Simulation summary

Cs2BiBr5 [Pnma]; HSE; calculated band gap Eg: 3.88 eV
Pd5TeSe12 [C2/m]; r2SCAN+rVV10; number of 4d electrons per palladium atom in filled states: 8.7; mean energy of the filled palladium 4d states measured from the Fermi level: -4.13 eV; number of 5s electrons per tellurium atom in filled states: 1.9; mean energy of the filled tellurium 5s states measured from the Fermi level: -12.01 eV; number of 5p electrons per tellurium atom in filled states: 3.2; number of 4p electrons per selenium atom in filled states: 4.3